DFT results

| Formula | Space group | Method | Remark | Lowest zone-centre optic mode frequency (negative when imaginary) [cm⁻¹] |
|---|---|---|---|---|
| ZnBe4S2Se3 | Imm2 | PET-MAD-S 1.6 (machine-learned potential) | - | 76.53 |
| tetragonal AgEuGe2Pt | I-4m2 | DFT-r2SCAN | not the ground state | 37.78 |
| orthorhombic Al3RhTiW | Amm2 | SevenNet-0 (machine-learned potential) | - | 42.42 |
| trigonal ordered InAs0.25Sb0.75 | P3m1 | DFT-r2SCAN | - | 29.42 |